DFT results

When a rutile (110) TiO2/ZrO2 SL (1 and 1 cation planes in turn, stress-free, space group Pc, the ideal rutile cell's axes a ≤ b) is calculated with LDA (remark: the same calculation in PBEsol on the r2SCAN+rVV10 structure missed its lab check), the optical permittivity along a is 5.66, the optical permittivity along b is 5.66 and the optical permittivity along c is 6.50. We ran r2SCAN+rVV10 on an antiparallel bilayer of WSi2N4 sliding from AbBcBbA BaAcAaB to AbBcBbA CbBaBbC stacking (sites labeled bottom to top, uppercase for anions and lowercase for cations) (remark: not checked against measurements) and found that its interlayer binding energy (in AbBcBbA BaAcAaB stacking) is 29.88 meV/Å², its sliding barrier (out of AbBcBbA BaAcAaB stacking) is 41.13 meV per unit cell, its sliding barrier per area (out of AbBcBbA BaAcAaB stacking) is 5.666 meV/Å², its sliding barrier (out of AbBcBbA CbBaBbC stacking) is 0.70 meV per unit cell and its peak interlayer shear stress (out of AbBcBbA BaAcAaB stacking) is 1192 MPa. We ran scalar-relativistic r2SCAN on an isolated system of two neutral sodium atoms (most stable electronic state found within the spin-unrestricted approach) and found that its expectation value of S² (2.4 Å apart) is 0.00 and its expectation value of S² (2.6 Å apart) is 0.00. We ran LAK on r2SCAN geometries on an O atom (bonded to 1 Ga and 3 Zn; 3.53 Å from the defect) at an O vacancy (charge 0; the missing O was bonded to 4 Zn; nearest metals Zn at 1.7 Å, Zn at 1.8 Å, Zn at 2.0 Å, Zn at 2.1 Å and Zn at 2.8 Å) in amorphous In-Ga-Zn oxide (In:Ga:Zn = 1:1:4) (remark: such values missed their lab check; a learned potential made the glass) and found that its quadrupole coupling C_Q of ¹⁷O is 1.78 MHz. When the reaction IrBr(CO)3(g) + e⁻ → IrBr(CO)2(g) + CO⁺(g) + 2e⁻ is calculated with B2GP-PLYP-D3(BJ)//ωB97X-D3(BJ) (remark: not checked against measurements), the thermochemical threshold energy at 0 K is 15.59 eV. We ran PBEsol on cubic molybdenum (Im-3m, no. 229) (shear plane (001), shear direction [100], remaining stresses zero) and found that its true shear stress (at 1.4% shear strain) is 1.52 GPa, its true shear stress (at 3.5% shear strain) is 3.73 GPa, its true shear stress (at 7% shear strain) is 7.47 GPa, its true shear stress (at 10.5% shear strain) is 11.3 GPa, its true shear stress (at 14% shear strain) is 14.9 GPa and its true shear stress (at 17.5% shear strain) is 18.2 GPa. We ran HSE06-D3(BJ)//r2SCAN+rVV10 with a CCSD(T) cluster correction on the reaction H(g) + H* → H2(g) (abstraction by a radical) at a surface Si atom on H/Si(111) (slab model with a 1.15 nm² lateral cell) (remark: not checked against measurements) and found that its reaction energy (from the separated reactants to the separated products) is -1.13 eV, its reaction energy (from the separated reactants to the adsorbed products, before desorption) is -1.16 eV and its desorption energy of the gaseous product is 0.03 eV. We ran HSE06 on r2SCAN+rVV10 geometries on an unsupported (100) nanosheet comprising 6 cationic layers of antipolar Pbca-HfO2 (+1.5% biaxially strained bare slab, indexed to a 10.0 × 5.2 × 5.0 Å cell) (remark: not checked against measurements) and found that its energy of the equally strained crystal that it was cut from relative to the bulk monoclinic (P21/c) phase without strain is 78.7 meV per cation. When the V(Si)–Ge(Si) pair in β-trisilicon tetranitride (P63/m, no. 176) (charge -1, spin 1/2, about C1 symmetry, nucleus: Si with 4 N at 1.69 to 1.75 Å, 1.69 Å from the atom with the most spin) is calculated with HSE06, the net spin on the atom (in its Voronoi cell) is 0.000 electrons, the net s spin on the atom (in its PAW sphere) is -0.003 electrons, the net p spin on the atom (in its PAW sphere) is -0.008 electrons and the net d spin on the atom (in its PAW sphere) is 0.008 electrons. We ran transition-state theory on r2SCAN+rVV10 (no better than guessing on published processes) on the initial uptake of tricarbonyl(trimethylenemethane)ruthenium after the inhibitor (dimethylamino)trimethylsilane (100 Pa; a layer with a one-molecule gap in each cell wherever it stays) on TiN(111), with a full layer of F in the places of the next N versus amorphous SiO2 with 4.1 OH per nm² (precursor at 10 Pa) (remark: this method missed its lab check on sticking probabilities; first steps on ideal surfaces, not a film's selectivity; one patch of a glass that a learned potential made; the reference surface relaxed to a lower form; the slab has a lower form; this approach missed its lab check on selectivity; uptake on F-covered TiN may be too high; uptake on SiO2 is rough) and found that its log10 of the uptake rate on F-covered TiN over that on SiO2 (150 °C) is -3.6. We ran PBEsol on a rutile TiO2 supercell (16 formula units) containing 1 oxygen vacancy and 2 Al substituting for Ti (coherent (001) epitaxy on RuO2, most stable of the configurations tested, Cm, axes in the ideal rutile setting with a ≤ b) (remark: not checked against measurements; the rutile cell can't hold a distortion that may lower it; functionals disagree on whether it's polar; undoped rutile TiO2 comes out much too soft; includes local shifts around the defects) and found that its mean polar displacement of Ti along a is 0.030 Å, its mean polar displacement of Ti along b is 0.030 Å and its mean polar displacement of Ti along c is 0.004 Å. When SiH3SiHSiH3 on the silicon-terminated IrSi(011) surface, Miller index referred to axes b < a < c is calculated with r2SCAN+rVV10//rev-vdW-DF2 (remark: the same calculation in rev-vdW-DF2 missed its lab check; an adsorbate has partly split; some starts fell apart, so it may be short-lived), the formation energy (against SiH4(g) and H2(g)) is -2.48 eV.